DFT results

r2SCAN gives Mg9NiCu8Sn9 (No. 119) (non-spin-polarized) a crystal density of 5.83 g/cc, a cohesive energy of 3.18 eV atom⁻¹ and a total density of states (TDOS) at EF of 0.346 per eV per atom.

r2SCAN+rVV10 predicts that AlSBr (No. 29) has a crystal density of 2.92 g/cc, an energy relative to competing phases of -9 meV atom⁻¹ and a cohesive energy of 4.03 eV atom⁻¹.